Computed values

| Compound | Space group | Case | Method | Remark | CBM effective mass [mₑ] |
|---|---|---|---|---|---|
| InGa2AlSb4 | P-42m | - | HSEsol | doubtful | 0.06 |
| K2CN2 | I4/mmm | - | v2-sregTM | - | 0.71 |
| triclinic C$_{2}$H$_{7}$N$_{3}$O$_{2}$ | P-1 | at 2 GPa | rVV10 | - | 3.01 |
| cubic Pb$_{7}$SnS$_{8}$ | Fm-3m | - | DFT (r2SCAN) | doubtful: the gap is so narrow that the bands may be inverted | 0.14 |
| monoclinic C$_{6}$Br$_{6}$ | P2$_{1}$/c | -0.75% biaxial strain in the (100) plane | r2SCAN+D3(BJ)-ATM+SOC | - | 0.66 |
| monoclinic Ca$_{3}$V$_{2}$O$_{8}$ | C2/m | -2.25% uniaxial strain along [010] | DFT (r2SCAN) | - | 2.07 |
| orthorhombic Ag$_{3}$AsS$_{4}$ | Pmn2$_{1}$ | at 2 GPa | DFT-PBEsol | - | 0.16 |
| tetragonal BaSr$_{3}$S$_{4}$ | P4/mmm | - | DFT (r2SCAN) | doubtful | 0.44 |
| tetragonal Pb$_{2}$ZrHfO$_{6}$ | P4mm | - | DFT (LDA) | - | 0.32 |
| scheelite SrWO$_{4}$ | I4$_{1}$/a | +4.5% shear strain between [001] and [100] | vdW-DF | - | 2.57 |
| triclinic Cu$_{4}$ZnCdSi$_{2}$S$_{4}$Se$_{4}$ | P1 | +1% uniaxial strain along [010], other dimensions held | DFT-PBEsol | - | 0.12 |
| CsScH2P2O8 | P21/c, monoclinic | +1.5% uniaxial strain along [100] | r2SCAN+D3(BJ) | doubtful | 9.04 |